According to r2SCAN, NaIn4Se5 (space group I4/m) has a net moment of 0.0 μB per atom.
According to r2SCAN, orthorhombic PON (space group Pca2₁) has a net moment of 0.0 μB per atom.